{"compound": "BaCu2S2", "space_group": "I41/amd", "method": "r2SCANh", "ΔE_f [eV atom⁻¹]": -1.15}
{"compound": "GeMoO4", "space_group": "P2/c", "method": "r2SCAN meta-GGA", "total magnetic moment per atom [Bohr magnetons per atom]": 0.00}
{"compound": "LaTiAs2", "space_group": "C2/m", "method": "r2SCAN+rVV10", "total magnetic moment per atom [Bohr magnetons per atom]": 0.00}
{"compound": "cubic CoSe2", "space_group": "Pa-3", "system": "double counting: fixed, bands: r2scan, kelvin: 600", "method": "r2SCAN+DMFT at 600 K with a fixed double counting, paramagnetic", "DMFT bandgap E_g in the PM phase [eV]": 0.0, "DMFT long-time local moment along one axis in the paramagnetic state, maximum over sites [μ_B]": 0.73, "experiment": "CoSe2 (pyrite, Pa-3): band gap 0 eV (a metal, no gap)"}
{"compound": "MgMn2Te3", "space_group": "Cmc21", "method": "r2SCAN+rVV10", "calculated density [g/cc]": 4.50, "E_hull (compound itself excluded from the hull) [meV atom⁻¹]": 26, "E_coh per atom [eV atom⁻¹]": 3.40}
{"compound": "MgAl2Se4", "space_group": "R-3m", "method": "r2SCAN+rVV10", "ΔE_f [eV atom⁻¹]": -1.13}
{"compound": "CuIn2GeO6", "space_group": "P21/c", "method": "r2SCAN+rVV10", "max. atomic moment [μ_B]": 0.67, "saturation magnetisation μ_0M_s [T]": 0.00, "energetic preference for ferromagnetism over the lowest-lying alternative ordering [meV per magnetic atom]": -7}
{"compound": "Bi2Mg9Te6", "space_group": "P-4m2", "method": "r2SCAN+rVV10", "atomic volume [A^3/atom]": 32.6}
{"compound": "Co3TiS5", "space_group": "C2/m", "method": "r2SCAN+rVV10", "calculated density [g/cc]": 4.74, "E_hull (compound itself excluded from the hull) [meV atom⁻¹]": 17, "E_coh per atom [eV atom⁻¹]": 4.76, "total DOS at the Fermi energy [per eV per atom]": 0.14}
{"compound": "Fe3CoAl6", "space_group": "P4/mmm", "method": "r2SCAN meta-GGA", "G [GPa]": 106, "Young's modulus (Y) [GPa]": 249}
{"compound": "Re2PCl13", "space_group": "P21/m", "method": "r2SCAN+rVV10", "G [GPa]": 7, "Young's modulus (Y) [GPa]": 18}
{"compound": "tetragonal zircon BiVO4", "method": "r2SCAN meta-GGA", "G [GPa]": 38, "Young's modulus (Y) [GPa]": 103}
{"compound": "Cr4Co4Ga3", "space_group": "I4/mmm", "method": "r2SCAN meta-GGA", "ΔE_f [eV atom⁻¹]": -0.05}
{"compound": "CoFe2In3GaO10", "space_group": "R3m", "method": "r2SCAN+U", "total magnetic moment per atom [Bohr magnetons per atom]": 0.00}
{"compound": "Al2W2O9", "space_group": "Cmc21", "method": "the learned potential PET-MAD, at its own relaxed structure and not DFT's", "volume V after geometry optimisation with a machine-learned force field [A^3/atom]": 13.33, "MLIP formation energy (MLIP-relaxed structures) [eV atom⁻¹]": -2.630, "ML-potential decomposition energy (negative if stable, all structures relaxed with the same potential) [meV atom⁻¹]": 62}
{"compound": "Co2MnO3", "space_group": "Imm2", "system": "start: HSE06", "method": "spin-polarised G₀W₀@HSE06", "E(lowest unoccupied d) − E_CBM (G₀W₀/HSE06) [eV]": 1.63}
{"compound": "Fe2Rh", "space_group": "P-3m1", "method": "r2SCAN meta-GGA", "calculated density [g/cc]": 9.16, "E_hull (compound itself excluded from the hull) [meV atom⁻¹]": 100, "E_coh per atom [eV atom⁻¹]": 5.02, "total DOS at the Fermi energy [per eV per atom]": 0.54}
{"compound": "Si2O3Se(011) slab", "space_group": "Ima2", "method": "r2SCAN meta-GGA", "surface energy [J m-2]": 0.98}
{"compound": "FeInTeO6", "space_group": "P-421m", "method": "r2SCAN meta-GGA", "G [GPa]": 88, "Young's modulus (Y) [GPa]": 228}
{"compound": "Sr2MgAlN3", "space_group": "P-1", "method": "r2SCAN meta-GGA", "calculated density [g/cc]": 4.11, "E_hull (compound itself excluded from the hull) [meV atom⁻¹]": 35, "E_coh per atom [eV atom⁻¹]": 4.38}
{"compound": "VWSi2", "space_group": "Pmn21", "method": "r2SCAN meta-GGA", "atomic volume [A^3/atom]": 13.5}
{"compound": "MnMoO4", "space_group": "P21", "method": "r2SCAN+U", "ΔE_f [eV atom⁻¹]": -1.97, "experiment": "MnMoO4 (C2/m): formation enthalpy -284.8 kcal/mol (298 K, solution calorimetry)"}
{"compound": "Cr5B", "space_group": "I-4m2", "method": "r2SCAN meta-GGA", "ΔE_f [eV atom⁻¹]": -0.13}
{"compound": "LiFeRh4Ga6", "space_group": "C2/m", "method": "r2SCAN meta-GGA", "compression modulus [GPa]": 161}